Calculated properties

Within r2SCAN ΔSCF on r2SCAN+rVV10 geometries, a C atom (in C5H5; bonded to H and 2 C, and to Cu of the surface; one of 4 alike) of the adsorbed product of the step RuCp2 → Ru(C5H5)* + C5H5* on bare Cu(111) (coverage 1.14 per nm²) (remark: its lab check passed, but had no case like this; the product may have lower forms) is found to have a BE(C 1s) relative to the Fermi edge with single-line experimental calibration of 284.13 eV.
A C atom (bonded to 3 H and C) of intact adsorbed EtOH on bare non-crystalline InGaZnO$_4$ (coverage 0.86 × 10¹⁴ cm⁻²) was studied in HSE06 ΔSCF on r2SCAN+rVV10 geometries (remark: its lab check passed, but had no case like this; one small patch, and a learned potential made the glass), where its C 1s core-electron binding energy (CEBE) from the adsorbate-free substrate's vacuum level on a scale anchored to one measured line equals 290.91 eV.
A C atom (in C4H10Ga; bonded to 3 H and C; C-C 1.54 Å) of reacted GaEt3 (split into C4H10Ga (on Al and O) and C2H5 (on Al)) on bare (0001) surface of α-Al$_2$O$_3$ (coverage 0.73 × 10¹⁴ cm⁻²) was studied in HSE06 ΔSCF on r2SCAN+rVV10 geometries (remark: its lab check passed, but had no case like this; other products may be lower), where its C 1s core-electron binding energy (CEBE) from the adsorbate-free substrate's vacuum level on a scale anchored to one measured line equals 290.02 eV.
A C atom (in C2H4O2; bonded to 2 O and C, and to Ge of the surface) of reacted acetic acid (inserted into a surface Ge-Si bond) on (OH + H)/Si$_{0.5}$Ge$_{0.5}$(100) (Si–OH and Ge–H on each dimer, alternate sides of the row) (coverage 0.82 × 10¹⁴ cm⁻²) was studied in PBEsol ΔSCF on r2SCAN+rVV10 geometries (remark: one random arrangement of the alloy; other products may be lower), where its C 1s core-electron binding energy (CEBE) from the adsorbate-free substrate's vacuum level on a scale anchored to one measured line equals 291.80 eV.
A C atom (in a molecule with no bond to the surface; bonded to 3 H and N; one of 6 alike) of intact adsorbed SiH(NMe2)3 on (101)-oriented α-cristobalite SiO$_2$ with a single-silanol surface concentration of 4.9 × 10¹⁴ cm⁻² (coverage 0.61 × 10¹⁴ cm⁻²) was studied in PBEsol ΔSCF on r2SCAN+rVV10 geometries (remark: its lab check passed, but had no case like this), where its C 1s core-electron binding energy (CEBE) from the adsorbate-free substrate's vacuum level on a scale anchored to one measured line equals 290.78 eV.
Within RPBE ΔSCF on r2SCAN+rVV10 geometries, a C atom (bonded to H and 2 C, and to Si of the surface) of intact adsorbed MgCp2 on pristine CoSi$_2$(111) terminated by a complete Si–Co–Si triple layer (coverage 0.91 × 10¹⁴ cm⁻²) (remark: its lab check passed, but had no case like this; partly dissociated, with a bond stretched by over 18%) is found to have a BE(C 1s) relative to the Fermi edge with single-line experimental calibration of 284.37 eV.
A C atom (bonded to 3 H and C) of intact adsorbed EtSH on clean (10-10) surface of AlN (coverage 1.08 × 10¹⁴ cm⁻²) was studied in HSE06 ΔSCF on r2SCAN+rVV10 geometries (remark: its lab check passed, but had no case like this; at best metastable, as a reacted form is lower), where its C 1s core-electron binding energy (CEBE) from the adsorbate-free substrate's vacuum level on a scale anchored to one measured line equals 290.50 eV.
A C atom (bonded to 3 H and N; 1.5 Å above the adsorbate-free surface's top heavy atom) of intact adsorbed Sn(NMe2)4 on Ru(0001)-(2×2) with 0.25 ML of O in hcp sites (coverage 0.99 × 10¹⁴ cm⁻²) was studied in PBEsol ΔSCF on r2SCAN+rVV10 geometries (remark: its lab check passed, but had no case like this; at best metastable, as a reacted form is lower; a bond of the surface opens), where its BE(C 1s) relative to the Fermi edge with single-line experimental calibration equals 284.64 eV.